Computed values

Q: What does r2SCAN on HSE06 geometries give for a Si–W defect pair (Si$_\text{Hf}$–W$_\text{Hf}$) in monoclinic hafnium oxide (space group P2$_1$/c, #14) (charge -1, spin 1/2, about C1 symmetry, nucleus: O with 1 Si at 1.68 Å and 2 Hf at 2.10 to 2.18 Å, 3.75 Å from the atom with the most spin) (remark: may be spin-contaminated; in a test radical the isotropic part was over 25% off the all-electron value)?
A: The isotropic part of the ¹⁷O hyperfine tensor is 45.6 MHz and the ¹⁷O dipolar hyperfine coupling T (A∥ = a$_{iso}$ + 2T) is 8.80 MHz.

Task: estimate the r2SCAN ΔSCF on r2SCAN+rVV10 geometries result for a Ti atom (bonded to 4 I, and to 2 Si and 2 Ti of the surface) of intact adsorbed TiI4 on pristine (001) facet of C54-type TiSi$_2$ (coverage 0.64 per nm²) (remark: not checked against measurements; the thin slab distorts; the surface is metastable, as it has a lower form; partly dissociated, with a bond stretched by over 18%; less sure for a transition metal in a compound).
Answer: core-level Ti 2p3/2 binding-energy shift (relative to Ti bonded to 4 I in gaseous titanium tetraiodide, after adding the adsorbate-free surface's work function) -5.09 eV, initial-state part of the Ti 2p3/2 shift (relative to Ti bonded to 4 I in gaseous titanium tetraiodide, after adding the adsorbate-free surface's work function) -2.45 eV and final-state (screening) part of the Ti 2p3/2 shift (relative to Ti bonded to 4 I in gaseous titanium tetraiodide, after adding the adsorbate-free surface's work function) -2.64 eV

Task: estimate the LAK on r2SCAN geometries result for a Ga atom (with a share of the trapped electrons; neighbours O at 1.92, 2.01 and 2.02 Å; nearest metal Zn at 2.70 Å; 1.53 Å from the defect) at an O vacancy holding one H (charge -1; as H on metal; the missing O was bonded to 1 Ga and 2 Zn; nearest metals Ga at 1.5 Å, Zn at 1.5 Å, Zn at 1.9 Å, Zn at 3.1 Å and Zn at 3.2 Å) in amorphous Ga-Zn oxide (Ga:Zn = 1:5) (remark: such values missed their lab check; a learned potential made the glass; it may ionize in a larger cell; metals trap two of the electrons, and in HSE06 such forms are almost never as stable as charge +1).
Answer: C_Q (e²qQ/h) of ⁷¹Ga -28.3 MHz and EFG tensor asymmetry 0.23

Task: estimate the rev-vdW-DF2 result for Mo(111) with one top-layer Mo atom replaced by Ta (remark: this method missed its lab check on pure metals).
Answer: Ta-for-Mo substitution energy vs. solid tantalum and molybdenum -0.17 eV and impurity segregation energy, E(this site) − E(same site type 5.2 Å deep) 0.20 eV

Task: estimate the LAK on r2SCAN geometries result for an O atom (bonded to 1 Ga and 2 Zn at 1.86 to 2.00 Å) in amorphous Ga-Zn oxide (Ga:Zn = 1:2) (defect-free, quenched sample 6) (remark: such values missed their lab check; a learned potential made the glass).
Answer: ¹⁷O quadrupole coupling C_Q (eQV_zz/h) 4.64 MHz

Q: What does HSE06+D3(BJ) give for an O dangling bond (backed by two Hf) with F in place of the O near the interface of amorphous HfO2 on monolayer MoS2 (1.2 Å into the amorphous HfO2 from interface 2) (remark: one site in one model; shallow levels aren't counted)?
A: The charge state stable throughout the bandgap of single-layer MoS$_2$ is 0.00 e.

Q: What does RPBE give for a single Cu adatom on the Al(111) surface whose outermost layer is one-quarter Ni (remark: the same calculation in r2SCAN+rVV10 missed its lab check on metal adatoms; the adatom is only metastable, as it can enter the surface; a lower site may have been missed; the adatom is metastable, as it's lower once it enters or rearranges the surface; the clean slab's structure differs between functionals; the added element's arrangement is assumed)?
A: The ΔE$_{ads}$ from the free atom (negative = exothermic) is -4.031 eV.

Task: estimate the DD-RSH-CAM result for Cd on Ta's site in Ta3N5 (space group Cmcm) (on the 8f site with 6 N neighbours at a mean 2.09 Å).
Answer: trap level E$_t$ − E$_v$ (3+/+) 1.07 eV, trap depth E$_c$ − E$_t$ (3+/+) 1.24 eV, trap level E$_t$ − E$_v$ (+/0) 1.25 eV and trap depth E$_c$ − E$_t$ (+/0) 1.06 eV

Task: estimate the r2SCAN result for Al-substituted CdTe (F-43m, 6.25% Al occupancy on the Cd site, 9.0×10²⁰ cm⁻³) (periodic array of neutral dopants, at the undoped r2SCAN+rVV10 lattice, no spin-orbit coupling) (remark: the same calculation in HSE06 missed its lab check; the sampled k-points may miss some valleys).
Answer: absorption-edge blueshift for the pristine host with as many added electrons and a uniform compensating background 1.258 eV, optical effective mass of the undoped host with the same number of electrons added in a jellium background 0.367 m_0 and unscreened free-carrier plasma energy of the undoped crystal with as many electrons and a uniform neutralising background 1.84 eV

Q: What does RPBE//r2SCAN+rVV10 give for the reaction OH* → O* + H* (decomposition of an adsorbed fragment; the group's H moves to a surface N atom that is three or more bonds from its site, and its O atom bonds to a surface In atom that is two bonds from its site) at two bonded surface atoms (In-OH and N-H) on otherwise clean InN(10-10) (1.61 nm² cell) (remark: not checked against measurements)?
A: The E$_{rxn}$ is 0.25 eV and the reaction energy for forming the product at the most favourable site found is -0.11 eV.

Task: estimate the r2SCAN with semicore states result for an O atom (bonded to 3 Ga at 1.81 to 2.21 Å) in amorphous Ga$_2$O$_3$ (a-Ga$_2$O$_3$) (defect-free, quenched sample 7) (remark: such values missed their lab check; a learned potential made the glass).
Answer: ¹⁷O quadrupole coupling C_Q (eQV_zz/h) 4.25 MHz

Task: estimate the PBEsol ΔSCF on r2SCAN+rVV10 geometries result for a surface O atom (bonded to 2 Ti, and to Hf of the adsorbate; 1.4 Å below the adsorbate-free surface's top heavy atom) beside intact adsorbed Hf(OMe)4 on hydroxylated anatase TiO2(001), with 4.7 terminal OH per nm² (coverage 0.78 per nm²) (remark: its lab check passed, but had no case like this; the real surface's full reconstruction is left out).
Answer: O 1s core ionization energy (relative to the vacuum level of the surface with no adsorbate, calibrated using one experimental peak) 535.56 eV and oxygen 1s core-electron binding energy shift (ΔCEBE) from the same level in the substrate -0.13 eV

Task: estimate the PBEsol on HSE06 geometries result for a Mg–Ti defect pair (Mg$_\text{Zr}$–Ti$_\text{Zr}$) in monoclinic zirconia (space group P2$_1$/c, #14) (charge -1, spin 1/2, about C1 symmetry, nucleus: Ti with 7 O at 1.78 to 2.51 Å, part of the defect, 4.22 Å from the atom with the most spin) (remark: transition-metal guests' couplings missed their lab check; this charge is never the stable one).
Answer: ⁴⁷Ti isotropic hyperfine coupling constant 0.01 MHz and dipolar hyperfine constant T for ⁴⁷Ti (A∥ = a$_{iso}$ + 2T) -0.03 MHz

Q: What does r2SCAN with semicore states give for an O atom (bonded to 3 In and 1 Ga at 1.85 to 2.44 Å) in In-Ga-Zn oxide (amorphous, 2:1:2 metal atomic ratio) (defect-free, quenched sample 7) (remark: such values missed their lab check; a learned potential made the glass)?
A: The ¹⁷O quadrupole coupling C_Q (eQV_zz/h) is 3.74 MHz.

Task: estimate the HSE06-D3(BJ)//r2SCAN+rVV10 result for the ligand transfer F* + AlCl(CH3)2 → CH3* + AlFCl(CH3), which hands CH3 to a top Al atom (originally bonded to 2 O and 2 F; already with 2 CH3 in place of as many F) on fluorinated α-Al2O3(0001), with 10.2 F per nm² (1.37 nm² cell) (remark: not checked against measurements; a state may be metastable; the starting surface has a lower form).
Answer: overall reaction energy for the lowest-energy surface structure found, separated reactants to separated products 1.28 eV

Q: What does optB86b-vdW on r2SCAN geometries give for Fe diffusion by exchange with a vacancy in zirconium carbide (ZrC) (space group Fm-3m, #225) (on Zr's site, paired with a vacancy of Zr)?
A: The μ(Fe) in the lowest-energy state is 1.27 Bohr magnetons.

Q: What does PBEsol on r2SCAN+rVV10 geometries give for a short-circuited Mo(110)/Hf$_{0.5}$Zr$_{0.5}$O$_2$(001)/Mo(110) capacitor with a polar Pca2_1 film (8 cation planes thick, ordered alloy, bcc Mo strained to fit the film, abrupt single-domain model, polarization counted from cubic fluorite, with Ti in place of the metal of the electrode's first plane at its top interface, polarized toward the top interface) (remark: not checked against measurements; a band edge is near the Fermi level in r2SCAN+rVV10, so carriers may spill into the film; electrons in the film probably pin an interface's barrier)?
A: The ΔΦ$_{Bn}$ at the top interface vs. the unmodified interface is -1.00 eV.

Task: estimate the HSE06 result for O on As's site near the interface of Al2O3 on As-terminated In0.5Ga0.5As(001) (4.4 Å into the In0.5Ga0.5As from interface 1, the upper As-terminated (001) face of In0.5Ga0.5As against Al2O3, at a site bonded to 2 Ga + 2 In) (remark: one site in one model).
Answer: total spin magnetic moment (q = +1) 0.00 Bohr magnetons, shortest interatomic distance from the O atom to a bonded neighbour, Ga, charge state +1 1.900 angstrom and IAO charge on the oxygen atom (q = +1) -0.75 e

Task: estimate the RPBE//rev-vdW-DF2 result for the reaction ZrF$_3$* → ZrF$_2$* + F* on Al-terminated D023-ZrAl$_3$(110) (remark: this method puts whole depositions too far uphill).
Answer: ΔE$_{rxn}$ (species adsorbed separately) -0.06 eV

Q: What does ωB97X-D3(BJ) give for gas-phase abstraction from Ga(C$_2$H$_5$)$_3$ by atomic oxygen to form Ga(CH$_3$CH)(C$_2$H$_5$)$_2$ and OH?
A: The first product's Hirshfeld charge on gallium is 0.46 e, the length of the newly formed O–H bond in the second product is 0.98 angstrom, the Mayer bond order (MBO) of the newly formed O–H bond in the second product is 0.99 and the net charge on O in the second product from Hirshfeld population analysis is -0.17 e.

Q: What does HSE06 give for substitutional Sc on the Be site in α-beryllium oxide?
A: The nearest-neighbor Sc-O distance (charge state -2) is 2.00 angstrom, the scandium displacement from the lattice site in the -2 charge state is 0.48 angstrom, the nearest-neighbor Sc-O distance (charge state -3) is 1.97 angstrom, the scandium displacement from the lattice site in the -3 charge state is 0.48 angstrom, the nearest-neighbor Sc-O distance (charge state -5) is 1.99 angstrom and the scandium displacement from the lattice site in the -5 charge state is 0.36 angstrom.

Task: estimate the r2SCAN+rVV10 result for the etch step (*Si)3SiBr + F(g) → Si-F-Si, with the radical bridging the two atoms whose bond has parted (F• breaking the Si-Si back bond) on Si(111):Br with one Br per top Si (1.15 nm² cell) (remark: not checked against measurements; its electronic state is in doubt).
Answer: reaction energy referenced to the separated reactants -2.32 eV

Q: What does HSE06 give for a S–O defect pair (S$_\text{C}$–O$_\text{i}$) in 4H-silicon carbide (in its lowest form at each charge) (remark: not checked against measurements)?
A: The ΔE$_f$ (q = 0) at a hydrostatic volume change ΔV/V$_0$ = -1.5% is 391 meV, the ΔE$_f$ (q = 0) at a hydrostatic volume change ΔV/V$_0$ = +1.5% is -380 meV, the formation enthalpy change of the defect in charge state 0 with -2% equibiaxial strain in the (001) plane is 936 meV, the formation enthalpy change of the defect in charge state 0 with +2% equibiaxial strain in the (001) plane is -949 meV, the formation energy at -1% strain under [100] uniaxial stress relative to the unstrained crystal, charge state 0, energetically most favourable orientation is 160 meV and the formation energy at +1% strain under [100] uniaxial stress relative to the unstrained crystal, charge state 0, energetically most favourable orientation is -202 meV.

Task: estimate the r2SCAN result for an O atom (bonded to 2 In and 1 Zn; 3.14 Å from the defect) at interstitial H (charge -1; as H on metal; nearest metals Zn at 1.7 Å, Ga at 1.9 Å, Zn at 2.4 Å, Ga at 2.5 Å and In at 3.4 Å) in amorphous In-Ga-Zn oxide (In:Ga:Zn = 1:2:1) (remark: such values missed their lab check; a learned potential made the glass; usually not the lowest form at this charge).
Answer: ¹⁷O quadrupole coupling C_Q (eQV_zz/h) -3.90 MHz and EFG tensor asymmetry 0.88

Q: What does PBEsol on r2SCAN geometries give for dissolved Be in ZrN (space group Fm-3m) (rich limits set by the pure elements or spontaneous vacancies, ignoring other compounds) (remark: the same calculation in r2SCAN missed its lab check)?
A: The equilibrium activation energy Q for diffusion via Zr vacancies in the Zr-rich limit, measured from its lowest-energy site is 7.13 eV, the activation energy for N-vacancy-mediated diffusion at equilibrium under Zr-rich conditions, referenced to the most stable site is 2.92 eV, the activation energy for Zr-vacancy-mediated diffusion at equilibrium under N-rich conditions, referenced to the most stable site is 3.03 eV and the equilibrium activation energy Q for diffusion via N vacancies in the N-rich limit, measured from its lowest-energy site is 10.71 eV.

Task: estimate the r2SCAN+rVV10 result for Mg/Mo co-substituted AlN in the layered hexagonal phase, kept flat, with cation-site fractions of 6.25% and 2.08%, respectively (stress-free, one quasi-random Al44Mg3MoN48 cell).
Answer: effective coordination number of N 4.6 and average bond length of N 1.952 angstrom

Task: estimate the ωB97M-V/C-PCM//B3LYP-D4 result for Si-C bond cleavage of the SiF$_3$-CH$_2$OH cluster by F⁻ in aqueous solution (pristine or plasma-exposed low-k film model) (3 further explicit waters, etchant at 1 mol/L, associative path) (remark: this method missed its lab check).
Answer: maximum Gibbs energy rise from the reactants or any minimum to a later transition state at 25 °C 121.7 kJ/mol and log10 of the reaction rate per bond in 1/s from the Eyring equation at 25 °C with 1 M etchant -8.5

Task: estimate the RPBE//r2SCAN+rVV10 result for the removal of one surface atom as GeBr4(g) on initially bare (110)-oriented rutile GeO$_2$ after replacement of 1.9 × 10¹⁴ O atoms/cm² with 2 Br per atom removed (1.07 nm² cell) (remark: not checked against measurements; an upper bound; sensitive to the slab's thickness).
Answer: removal energy at the easiest site found, with any ligands taken from the surface -0.43 eV

Task: estimate the ωB97X-D3(BJ) result for the homogeneous gas-phase protolytic reaction between MoBr$_4$ and N$_2$H$_4$ producing Mo(NH$_2$NH)Br$_3$ and HBr.
Answer: reacting Mo-Br bond length in reactant 1 2.36 angstrom, MBO of the reacting Mo–Br bond in reactant 1 1.17, atomic charge of Mo in the first reactant from Hirshfeld population analysis 0.49 e, length of the hydrogen–nitrogen bond that reacts in the second reactant 1.02 angstrom and H-N Mayer BO (reacting bond, reactant 2) 0.99

Q: What does ωB97X-D3(BJ) give for the transition state of the gas-phase reaction HfCp2Cl2 + Si(NH2)4 → Hf(NH2)Cp2Cl + SiCl(NH2)3 (singlet path; second reactant: a molecular model of an amino group; surface modeled: silicon nitride)?
A: The imaginary frequency magnitude is 98 cm^-1 and the Hirshfeld group charge Q of the atoms originating from the first reactant is 0.10 e.

Task: estimate the LAK on r2SCAN geometries result for an In atom (bonded to 4 O; to 5 O without the defect; 3.67 Å from the defect) at interstitial H (charge +1; as a hydroxyl; nearest metals Ga at 2.4 Å, Zn at 2.4 Å, Zn at 2.7 Å, In at 3.0 Å and In at 3.2 Å) in In-Ga-Zn oxide (amorphous, 3:1:1 metal atomic ratio) (remark: such values missed their lab check, which had only other elements; a learned potential made the glass).
Answer: C_Q (e²qQ/h) of ¹¹⁵In 375 MHz

Task: estimate the rev-vdW-DF2 result for the reaction SiH3CH3* → CH3* + SiH3* on Si-terminated TaSi2(10-12) precovered with 15.7 F per nm² (1.53 nm² cell) (remark: the layer has a lower arrangement that the search missed; the barrier may be too high, as the path starts above the reactants' lowest state; the surface itself rearranges; counts from the reactant's rearranged layer; the top may be too high, as its layer is in a higher form than the reactant's; the search may have missed a lower arrangement of the layer; may include a further rebuilding of the surface).
Answer: d(C–Si) at the transition state for the bond being cleaved 2.06 angstrom, imaginary frequency of the transition state (magnitude, rigid slab) 148 cm^-1, total net Bader charge of the adsorbed species in the TS geometry -0.04 e and ZPVE correction to the forward barrier height 0.00 eV